| Compound | Space group | Theory | Absorption of a small sphere in water (400 to 700 nm) [μm²/μm³] | Absorption of a small sphere in water (700 to 1350 nm) [μm²/μm³] |
|---|---|---|---|---|
| hexagonal Mg4Pd2InAl intermetallic | P-6m2 | r2SCAN | 18 | 5.4 |
| hexagonal HfNbCAs | P6_3mc | r2SCAN | 14 | 4.7 |
| La3Ge3Cl2 | C2/m | r²SCAN+rVV10 | 11 | 6.7 |
| tetragonal La2Rh3AuAs4 (lanthanum rhodium gold arsenide) | P-4m2 | r2SCAN | 16 | 7.5 |
| hexagonal Ni2ZrSb (nickel zirconium antimonide) | P6_3/mmc | r2SCAN | 11 | 4.6 |
| tetragonal PdAg2Zn3 intermetallic | P4/mmm | r2SCAN | 33 | 0.81 |
| rhombohedral BaSrNiGa intermetallic | R3m | r²SCAN+rVV10 | 37 | 7.6 |
| tetragonal Ta3Nb4Sn intermetallic | P4/mmm | r2SCAN | 14 | 4.0 |
| Pd5Sn | Cmme | r2SCAN | 19 | 4.0 |
| Ca8Pt2In | C2/m | r2SCAN | 40 | 6.4 |
| tetragonal Fe2PtCu intermetallic | I4/mmm | r2SCAN | 17 | 4.6 |
| orthorhombic Ba3Ag9Ga2 intermetallic | Immm | r2SCAN | 27 | 5.1 |